DFT results

zinc-blende ZnS (F-43m), Hf on Zn's site | DFT-HSE06 | emission width at 300 K (hole capture at charge +1) 0.34 eV
cubic MgZn3Se4 (No. 215), Cr on the Zn site, chemically ordered alloy | DD-RSH-CAM (remark: this method missed its lab check on levels) | emission width at 300 K (electron capture at charge +1) 0.39 eV
cubic Ga7AlAs8 (No. 216), vanadium on the Al site, chemically ordered alloy | DD-RSH-CAM (remark: this method missed its lab check on levels) | emission width at 300 K (hole capture at charge -1) 0.24 eV
c-BN, Rh on the B site | DD-RSH-CAM | emission width at 300 K (hole capture at charge -1) 0.58 eV
zinc-blende AlP, Ba on the Al site | DFT-HSE06 (remark: not checked against measurements) | emission width at 300 K (hole capture at charge -1) 0.32 eV
InAl7N8 (Cm), Li on In's site, an ordered alloy | DFT-HSE06 | emission width at 300 K (electron capture at charge -1) 0.61 eV
orthorhombic MgZnO2 (No. 26), N on the O site, ordered alloy, substitution at a 2a site surrounded by 2 magnesium and 2 zinc atoms, on average 1.98 Å away | DFT-HSE06 (remark: not checked against measurements) | emission width at 300 K (hole capture at charge -1) 0.59 eV
cubic Sc2O3, Pt on the Sc site, at the 24d position, 6 × O at ⟨d⟩ = 2.12 Å | DD-RSH-CAM | emission width at 300 K (hole capture at charge -1) 0.68 eV